Formula & Space group & Functional & E$_f$ [eV atom⁻¹] \\
\hline
Ca-Pd-Ga compound Ca$_6$Pd$_2$Ga & Immm & r²SCAN & -0.46 \\